Relaxed structures from a DFT study of Ti on C's site at the 90° Shockley partial in C (Fd-3m)

They can include metastable forms and reference structures, such as a clean host or a free molecule. Learned potentials proposed many of the starting structures, and made any amorphous part.

The defect in the dipole's cell (C575Ti, charge -2), relaxed in r2SCAN:
576
Lattice="12.3639 -12.4029 0.0097 13.8274 12.4029 -0.0127 0 0 10.0687" pbc="T T T"
C 12.93 -10.568 0.021
C 14.339 -10.039 0.022
C 9.921 -8.513 0.012
C 14.278 -8.497 0.016
C 11.367 -7.989 0.013
C 15.698 -7.968 0.012
C 6.924 -6.458 0.007
C 11.341 -6.438 0.012
C 15.679 -6.448 0.011
C 12.795 -5.928 0.013
C 12.811 -4.384 0.014
C 17.119 -4.443 0.008
C 18.558 -3.974 0.012
C 14.269 -3.884 0.013
C 5.401 -3.849 0.005
C 9.895 -3.84 0.009
C 18.551 -2.497 0.012
C 22.807 -2.395 0.002
C 9.956 -2.286 0.013
C 14.332 -2.342 0.016
C 15.787 -1.856 0.016
C 2.36 -1.815 0.02
C 11.471 -1.79 0.014
C 15.912 -0.3 0.02
C 2.201 -0.247 0.039
C 11.623 -0.244 0.024
C 22.608 0.214 0.005
C 0.718 0.265 0.024
C 13.107 0.257 0.015
C 17.678 1.699 0.017
C 13.253 1.804 0.014
C 22.381 1.786 0.005
C 4.836 1.891 0.01
C 8.998 1.931 0.021
C 19.309 2.231 -0.003
C 14.747 2.307 0.013
C 23.818 2.338 0.002
C 10.431 2.38 0.01
C 10.486 3.906 0.006
C 14.82 3.853 0.009
C 11.934 4.398 0.006
C 16.309 4.355 0.009
C 20.771 4.363 -0.004
C 11.953 5.931 0.003
C 16.321 5.916 0.005
C 7.634 5.951 -0.006
C 13.4 6.442 0.003
C 17.791 6.44 0.002
C 9.071 6.453 0.004
C 9.058 7.974 0.004
C 13.379 7.985 0.001
C 17.768 8.007 -0.001
C 10.488 8.483 -0.004
C 14.819 8.505 0.001
C 14.755 10.053 0.002
C 11.844 10.557 -0.006
C 17.38 0.13 0.051
C 4.983 0.316 0.05
C 8.775 0.449 0.178
C 7.274 0.459 0.846
C 6.948 1.945 1.142
C 7.661 -3.812 1.236
C 7.673 -2.232 1.207
C 5.481 4.456 1.233
C 10.76 -10.58 1.274
C 12.182 -10.049 1.277
C 12.112 -8.504 1.274
C 16.425 -8.473 1.265
C 9.17 -7.993 1.27
C 13.544 -7.985 1.274
C 9.142 -6.434 1.267
C 13.52 -6.447 1.272
C 17.837 -6.444 1.256
C 19.282 -5.955 1.264
C 6.182 -5.939 1.269
C 10.607 -5.916 1.272
C 14.959 -5.938 1.271
C 19.273 -4.456 1.27
C 10.618 -4.361 1.272
C 14.972 -4.412 1.272
C 6.17 -4.348 1.26
C 12.096 -3.861 1.274
C 16.411 -3.926 1.27
C 20.685 -3.908 1.272
C 16.455 -2.409 1.275
C 20.663 -2.351 1.276
C 3.13 -2.323 1.278
C 12.162 -2.315 1.277
C 17.882 -1.949 1.278
C 22.099 -1.889 1.263
C 4.59 -1.762 1.286
C 13.643 -1.815 1.277
C 9.261 -1.739 1.255
C 17.974 -0.46 1.282
C 22.034 -0.391 1.252
C 13.772 -0.267 1.281
C 4.439 -0.2 1.347
C 9.514 -0.189 1.317
Ti 20.018 -0.008 1.295
C 15.246 0.228 1.278
C 2.897 0.291 1.31
C 10.969 0.283 1.291
C 24.756 0.253 1.261
C 11.101 1.833 1.274
C 15.438 1.774 1.273
C 2.717 1.853 1.274
C 20.083 1.92 1.266
C 12.566 2.329 1.272
C 16.984 2.258 1.271
C 21.588 2.311 1.26
C 4.103 2.401 1.263
C 8.328 2.478 1.251
C 17.038 3.823 1.267
C 12.637 3.872 1.266
C 21.543 3.868 1.259
C 8.347 3.963 1.258
C 18.537 4.33 1.265
C 9.784 4.433 1.26
C 14.105 4.377 1.266
C 9.794 5.948 1.26
C 14.126 5.924 1.262
C 18.537 5.919 1.26
C 11.233 6.449 1.259
C 15.588 6.438 1.262
C 11.215 7.977 1.257
C 15.565 7.993 1.26
C 12.643 8.499 1.257
C 17.02 8.526 1.26
C 12.585 10.042 1.255
C 14.001 10.57 1.258
C 13.863 12.142 1.26
C 7.371 -0.158 2.321
C 6.208 2.47 2.438
C 12.933 -10.568 2.537
C 14.341 -10.036 2.539
C 9.923 -8.513 2.531
C 14.279 -8.497 2.533
C 11.368 -7.989 2.533
C 15.7 -7.973 2.529
C 6.924 -6.459 2.529
C 15.681 -6.45 2.528
C 11.342 -6.438 2.531
C 8.396 -5.917 2.523
C 12.795 -5.928 2.532
C 17.117 -5.947 2.522
C 12.812 -4.384 2.533
C 17.121 -4.442 2.528
C 8.396 -4.336 2.515
C 18.561 -3.972 2.53
C 14.27 -3.883 2.532
C 5.433 -3.819 2.525
C 9.889 -3.833 2.531
C 18.555 -2.493 2.544
C 22.814 -2.399 2.521
C 9.94 -2.276 2.537
C 14.334 -2.341 2.535
C 5.39 -2.221 2.518
C 15.79 -1.855 2.534
C 2.353 -1.818 2.532
C 11.463 -1.786 2.541
C 7.019 -1.698 2.455
C 15.915 -0.3 2.535
C 24.093 -0.274 2.525
C 2.195 -0.246 2.543
C 17.388 0.132 2.511
C 22.609 0.211 2.492
C 0.721 0.265 2.53
C 13.102 0.258 2.548
C 17.68 1.698 2.528
C 13.253 1.805 2.534
C 22.381 1.787 2.511
C 4.811 1.941 2.53
C 8.967 1.88 2.52
C 19.314 2.223 2.544
C 14.747 2.307 2.53
C 23.82 2.337 2.518
C 10.416 2.356 2.528
C 19.273 3.817 2.546
C 10.478 3.895 2.521
C 14.821 3.855 2.525
C 6.203 3.965 2.474
C 11.93 4.391 2.522
C 16.31 4.357 2.522
C 20.773 4.362 2.523
C 7.633 4.456 2.508
C 11.951 5.927 2.518
C 16.324 5.92 2.519
C 7.636 5.956 2.515
C 13.399 6.439 2.519
C 17.798 6.446 2.518
C 9.073 6.455 2.512
C 9.062 7.974 2.516
C 13.379 7.983 2.516
C 17.778 8.024 2.515
C 10.492 8.481 2.515
C 14.818 8.503 2.517
C 14.753 10.051 2.517
C 11.85 10.556 2.513
C 19.923 -1.913 2.65
C 11.613 -0.242 2.558
C 8.822 0.319 2.558
C 5.032 0.444 2.702
C 19.529 -0.481 3.122
C 6.522 0.454 3.38
C 18.095 -0.475 3.688
C 21.975 -0.314 3.74
C 6.851 1.933 3.674
C 10.761 -10.584 3.793
C 12.183 -10.05 3.795
C 12.113 -8.504 3.793
C 16.424 -8.467 3.792
C 9.168 -8.003 3.79
C 13.545 -7.984 3.792
C 9.14 -6.439 3.785
C 13.522 -6.445 3.791
C 17.841 -6.443 3.776
C 19.283 -5.952 3.785
C 6.181 -5.938 3.786
C 10.606 -5.92 3.788
C 14.963 -5.935 3.789
C 19.285 -4.452 3.79
C 6.169 -4.35 3.781
C 10.618 -4.364 3.789
C 14.978 -4.407 3.791
C 20.72 -3.955 3.795
C 12.099 -3.861 3.791
C 16.419 -3.918 3.79
C 7.657 -3.813 3.773
C 20.711 -2.454 3.817
C 16.463 -2.399 3.796
C 3.12 -2.332 3.784
C 12.167 -2.316 3.795
C 7.665 -2.229 3.756
C 17.885 -1.958 3.789
C 22.091 -1.889 3.769
C 4.558 -1.763 3.782
C 13.652 -1.813 3.795
C 9.221 -1.739 3.815
C 13.789 -0.265 3.801
C 4.29 -0.193 3.845
C 15.271 0.232 3.793
C 24.774 0.25 3.779
C 2.846 0.285 3.812
C 10.92 0.29 3.828
C 20.153 1.73 3.833
C 11.093 1.834 3.794
C 15.445 1.778 3.787
C 2.712 1.857 3.791
C 12.565 2.327 3.79
C 16.979 2.267 3.776
C 21.608 2.297 3.79
C 4.103 2.417 3.79
C 8.292 2.396 3.761
C 17.035 3.83 3.78
C 8.33 3.925 3.766
C 12.637 3.872 3.784
C 21.537 3.854 3.781
C 9.775 4.413 3.773
C 14.106 4.375 3.783
C 18.531 4.35 3.784
C 5.485 4.452 3.754
C 9.791 5.934 3.772
C 14.126 5.922 3.779
C 18.532 5.927 3.779
C 11.233 6.438 3.774
C 15.587 6.435 3.778
C 11.219 7.964 3.771
C 15.563 7.989 3.776
C 12.646 8.494 3.773
C 17.016 8.521 3.774
C 12.591 10.037 3.771
C 14.007 10.568 3.776
C 13.879 12.141 3.778
C 9.367 -0.193 3.865
C 20.504 0.174 3.956
C 6.429 -0.178 4.835
C 9.918 -8.522 5.05
C 15.702 -7.964 5.048
C 6.922 -6.462 5.046
C 11.34 -6.439 5.048
C 15.686 -6.439 5.046
C 8.395 -5.925 5.04
C 12.797 -5.926 5.049
C 17.126 -5.934 5.039
C 17.14 -4.417 5.045
C 8.399 -4.348 5.031
C 14.277 -3.877 5.05
C 5.4 -3.848 5.04
C 9.894 -3.841 5.045
C 22.823 -2.413 5.03
C 5.342 -2.293 5.031
C 9.956 -2.287 5.049
C 15.812 -1.841 5.05
C 6.795 -1.724 4.966
C 15.981 -0.295 5.032
C 24.095 -0.283 5.027
C 17.512 0.174 5.007
C 22.645 0.191 4.996
C 17.696 1.725 5.016
C 22.384 1.758 5.041
C 4.836 1.891 5.045
C 19.272 2.235 5.04
C 14.754 2.306 5.047
C 23.819 2.329 5.043
C 6.209 2.449 4.971
C 10.431 2.38 5.044
C 19.271 3.816 5.036
C 10.487 3.905 5.039
C 14.822 3.853 5.043
C 6.199 3.954 5.003
C 7.632 4.444 5.023
C 11.934 4.397 5.04
C 16.309 4.353 5.041
C 20.763 4.351 5.036
C 7.637 5.946 5.028
C 11.954 5.929 5.036
C 16.321 5.915 5.038
C 9.081 6.433 5.031
C 13.401 6.441 5.037
C 17.79 6.443 5.037
C 9.075 7.935 5.034
C 13.381 7.983 5.035
C 17.767 8.008 5.034
C 10.499 8.466 5.025
C 14.82 8.504 5.035
C 14.757 10.051 5.037
C 11.855 10.546 5.026
C 12.933 -10.568 5.057
C 14.341 -10.038 5.057
C 14.28 -8.494 5.051
C 11.366 -7.991 5.051
C 12.814 -4.381 5.05
C 18.587 -3.933 5.051
C 18.623 -2.41 5.058
C 14.344 -2.333 5.053
C 20.075 -1.944 5.099
C 2.361 -1.816 5.055
C 11.472 -1.79 5.051
C 2.203 -0.247 5.076
C 11.627 -0.244 5.064
C 0.722 0.264 5.062
C 4.983 0.316 5.085
C 13.116 0.258 5.056
C 13.258 1.804 5.05
C 8.998 1.931 5.055
C 8.774 0.449 5.213
C 20.401 -0.45 5.306
C 7.274 0.458 5.881
C 7.672 -2.232 6.242
C 21.889 -0.444 6.173
C 6.948 1.944 6.176
C 10.76 -10.585 6.309
C 12.182 -10.051 6.312
C 12.112 -8.504 6.309
C 16.426 -8.472 6.299
C 9.153 -8.026 6.305
C 13.546 -7.982 6.308
C 9.131 -6.449 6.301
C 13.525 -6.441 6.306
C 17.84 -6.443 6.29
C 19.281 -5.958 6.297
C 6.181 -5.937 6.303
C 10.602 -5.925 6.306
C 14.969 -5.927 6.305
C 19.286 -4.459 6.303
C 10.615 -4.365 6.306
C 14.988 -4.393 6.306
C 6.169 -4.347 6.295
C 20.724 -3.988 6.308
C 12.098 -3.861 6.308
C 16.44 -3.895 6.303
C 7.66 -3.812 6.271
C 20.724 -2.516 6.319
C 16.502 -2.357 6.306
C 3.129 -2.322 6.313
C 12.165 -2.314 6.312
C 17.958 -1.877 6.309
C 22.11 -1.939 6.288
C 4.589 -1.762 6.321
C 13.655 -1.811 6.311
C 9.26 -1.739 6.289
C 13.803 -0.266 6.314
C 18.126 -0.324 6.298
C 15.316 0.234 6.31
C 19.593 0.155 6.342
C 24.748 0.247 6.295
C 2.898 0.291 6.345
C 10.97 0.284 6.325
C 19.92 1.696 6.315
C 11.102 1.834 6.309
C 15.461 1.776 6.306
C 2.718 1.854 6.308
C 21.549 2.21 6.296
C 12.569 2.329 6.307
C 16.993 2.26 6.305
C 4.104 2.401 6.298
C 8.328 2.476 6.285
C 17.04 3.825 6.301
C 21.502 3.816 6.292
C 12.638 3.872 6.301
C 8.348 3.96 6.292
C 18.534 4.341 6.299
C 9.786 4.427 6.295
C 14.107 4.376 6.3
C 5.482 4.456 6.267
C 9.8 5.936 6.295
C 14.126 5.923 6.297
C 18.534 5.924 6.294
C 11.236 6.444 6.295
C 15.587 6.437 6.296
C 11.22 7.971 6.293
C 15.565 7.992 6.295
C 12.646 8.495 6.293
C 17.019 8.527 6.294
C 12.587 10.037 6.29
C 14.001 10.567 6.294
C 13.86 12.139 6.297
C 4.439 -0.2 6.383
C 9.514 -0.188 6.351
C 7.37 -0.158 7.355
C 8.395 -4.338 7.548
C 20.03 -1.946 7.55
C 7.019 -1.697 7.489
C 20.143 -0.489 7.483
C 24.055 -0.281 7.542
C 22.56 0.201 7.526
C 22.366 1.76 7.539
C 23.811 2.325 7.546
C 6.207 2.469 7.472
C 6.203 3.964 7.508
C 7.633 4.453 7.542
C 7.637 5.951 7.55
C 17.777 8.025 7.55
C 11.846 10.553 7.548
C 12.932 -10.568 7.571
C 14.341 -10.036 7.573
C 9.915 -8.524 7.562
C 14.28 -8.496 7.567
C 11.365 -7.993 7.564
C 15.702 -7.971 7.562
C 6.921 -6.463 7.559
C 11.34 -6.441 7.563
C 15.685 -6.445 7.561
C 8.393 -5.922 7.555
C 12.797 -5.927 7.564
C 17.121 -5.94 7.553
C 12.815 -4.382 7.564
C 17.133 -4.428 7.558
C 14.278 -3.877 7.564
C 18.571 -3.947 7.558
C 5.432 -3.818 7.559
C 9.888 -3.835 7.564
C 18.599 -2.441 7.565
C 22.814 -2.395 7.56
C 9.94 -2.277 7.57
C 14.347 -2.333 7.564
C 5.389 -2.221 7.552
C 2.351 -1.818 7.567
C 11.464 -1.786 7.573
C 15.815 -1.841 7.566
C 15.987 -0.294 7.585
C 2.193 -0.247 7.578
C 11.618 -0.242 7.588
C 17.522 0.175 7.609
C 0.717 0.264 7.565
C 8.822 0.319 7.592
C 13.113 0.259 7.576
C 17.698 1.726 7.595
C 13.259 1.804 7.566
C 4.811 1.94 7.564
C 8.967 1.88 7.554
C 19.269 2.241 7.577
C 14.755 2.306 7.564
C 10.417 2.357 7.563
C 19.269 3.818 7.563
C 10.478 3.895 7.557
C 14.823 3.854 7.559
C 11.931 4.391 7.558
C 16.311 4.355 7.559
C 20.763 4.351 7.551
C 11.951 5.927 7.555
C 16.324 5.92 7.555
C 9.08 6.437 7.556
C 13.399 6.439 7.555
C 17.797 6.45 7.552
C 9.073 7.939 7.557
C 13.378 7.982 7.553
C 10.493 8.475 7.555
C 14.817 8.503 7.553
C 14.751 10.05 7.552
C 5.032 0.444 7.737
C 6.522 0.453 8.415
C 20.46 0.177 8.707
C 6.851 1.933 8.708
C 10.754 -10.584 8.822
C 12.179 -10.052 8.827
C 12.11 -8.506 8.824
C 16.423 -8.468 8.825
C 9.165 -8.005 8.819
C 13.544 -7.986 8.824
C 9.139 -6.44 8.816
C 13.521 -6.446 8.823
C 17.839 -6.445 8.807
C 19.281 -5.953 8.813
C 6.18 -5.937 8.817
C 10.606 -5.92 8.82
C 14.961 -5.936 8.82
C 19.279 -4.455 8.818
C 6.169 -4.35 8.814
C 10.618 -4.364 8.82
C 14.976 -4.408 8.821
C 20.713 -3.953 8.818
C 12.099 -3.861 8.822
C 16.416 -3.92 8.819
C 7.657 -3.813 8.806
C 20.695 -2.451 8.805
C 16.459 -2.4 8.822
C 3.119 -2.332 8.819
C 12.168 -2.316 8.825
C 7.665 -2.229 8.789
C 17.881 -1.965 8.835
C 22.073 -1.876 8.819
C 4.557 -1.763 8.817
C 13.653 -1.813 8.823
C 9.221 -1.739 8.848
C 13.792 -0.265 8.824
C 21.941 -0.306 8.822
C 15.274 0.232 8.826
C 2.846 0.285 8.846
C 24.75 0.251 8.807
C 20.138 1.732 8.786
C 11.093 1.834 8.827
C 15.446 1.778 8.826
C 2.712 1.857 8.825
C 12.566 2.327 8.822
C 16.978 2.267 8.834
C 21.599 2.295 8.802
C 4.103 2.416 8.824
C 8.292 2.396 8.796
C 17.034 3.831 8.822
C 8.33 3.925 8.802
C 12.637 3.872 8.818
C 21.534 3.853 8.806
C 9.775 4.413 8.814
C 14.106 4.375 8.817
C 18.53 4.353 8.812
C 5.484 4.451 8.787
C 9.79 5.935 8.815
C 14.125 5.922 8.814
C 18.532 5.928 8.809
C 11.232 6.441 8.813
C 15.587 6.435 8.813
C 11.216 7.97 8.811
C 15.563 7.989 8.811
C 12.643 8.497 8.811
C 17.015 8.521 8.809
C 12.585 10.042 8.809
C 14.003 10.569 8.811
C 13.867 12.14 8.809
C 18.092 -0.48 8.949
C 4.29 -0.193 8.879
C 9.367 -0.193 8.897
C 10.921 0.29 8.859
C 19.504 -0.476 9.578
C 6.43 -0.178 9.869
C 19.917 -1.915 9.99
C 6.796 -1.724 10
C 6.209 2.45 10.005
C 6.198 3.955 10.037
C 8.398 -5.92 10.072
C 17.115 -5.947 10.071
C 8.401 -4.346 10.064
C 5.342 -2.293 10.065
C 24.085 -0.272 10.062
C 19.27 3.82 10.053
C 7.631 4.447 10.057
